compound	symmetry	case	experiment	method	remark	result
CaCo2Te3O8Cl2	P21/c	-	-	r²SCAN+U+rVV10	-	theoretical density 4.65 g cm⁻³; energy above the convex hull of competing phases -14 meV/atom
CuLi₃F₆	Ia-3	-	-	r²SCAN+U	-	heat of formation -2.57 eV per atom
Mg2RuAl	P4mm	-	-	DFT (r2SCAN)	-	theoretical density 4.29 g cm⁻³; energy above the convex hull of competing phases 87 meV/atom; atomization energy per atom 3.60 eV per atom; density of states at the Fermi level 0.32 per eV per atom
Zn₂SiSe₄	I-4	-	-	r²SCAN+rVV10	-	theoretical density 4.93 g cm⁻³; energy above the convex hull of competing phases 13 meV/atom; atomization energy per atom 3.39 eV per atom
InYS₂	P6₃/mmc	-	-	r²SCAN+rVV10	-	atomic volume 25.2 Å³ per atom
CsCl-type RhY	-	(110) surface	-	DFT (r2SCAN)	-	surface energy γ 1.41 J m-2
NaRh3O6	Cmcm	-	-	DFT (r2SCAN)	-	atomic volume 13.2 Å³ per atom
Ca₄Ni₄CrO₂₈P₇	P1	-	-	r²SCAN+U	-	heat of formation -2.53 eV per atom
Pd₉Mn₇	I4/mmm	(111) surface	-	DFT (r2SCAN)	on (111), S next to Mn, H to Pd	r²SCAN barrier height ΔE‡ for dissociating adsorbed H₂S 0.15 eV; H₂S dissociation TS energy (r2SCAN) -0.32 eV
MoSi2-type Al₂Fe	I4/mmm	-	Al2Fe (P-1): formation enthalpy -18.9 kcal/mol, or -0.273 eV/atom (298 K)	DFT (r2SCAN)	-	heat of formation -0.26 eV per atom
Li2Y14SnSi15	Pmm2	-	-	DFT (r2SCAN)	-	rigidity modulus 57 GPa; Young's modulus 137 GPa
TaGe	P2₁3	(100) surface	-	DFT (r2SCAN)	-	surface energy γ 2.01 J m-2